First-principles data

[r2SCAN meta-GGA] SrMnS2 (P21/c): largest sphere-integrated spin magnetic moment = 4.02 μ_B, energy of the lowest competing magnetic order relative to the lowest altermagnetic order = -0.6 meV per magnetic atom
[r2SCAN meta-GGA] HfZn4 (Imma): density of states at the Fermi level with spin-orbit coupling = 0.41 per eV per atom, cohesive energy with SOC = 2.56 eV atom⁻¹
[r2SCAN meta-GGA] Ca2FeRhSn4 (#38): second-order elastic constant C11 = 101 GPa, second-order elastic constant C12 = 73.2 GPa, second-order elastic constant C13 = 34.6 GPa, second-order elastic constant C22 = 122 GPa, second-order elastic constant C23 = 37.0 GPa, second-order elastic constant C33 = 90.9 GPa
[r2SCAN+rVV10] C8H10MnN12 (#2): number of 1s electrons per hydrogen atom in filled states = 0.5, hydrogen 1s band centre (filled states only, valence band top at zero) = -7.63 eV
[r2SCAN+U] BaV2SbO8 (#147): B0 = 30 GPa
[r2SCAN meta-GGA] BaSrAl2Ge2 (P-3m1): interband part of Im ε(ω) at a photon energy of 3 eV = 14, interband part of Im ε(ω) at a photon energy of 5 eV = 7.1
[r2SCAN+U] Cu2FeGaO4 (#164): B0 = 167 GPa
[HSE06 hybrid DFT] ThZnPN (#166): theoretical bandgap = 1.8 eV